Simulation summary

Q: What does DD-PBE0 give for an O vacancy holding one H in amorphous Ga-Sn-Zn oxide (Ga:Sn:Zn = 1:2:4) (6 sampled sites that can trap electrons, Fermi level at the conduction band minimum) (remark: a learned potential made the glass; not checked against measurements)?
A: The percentage of sites with q = -1 as the lowest-energy charge state is 67 % and the percentage of sites with q = +1 as the lowest-energy charge state is 33 %.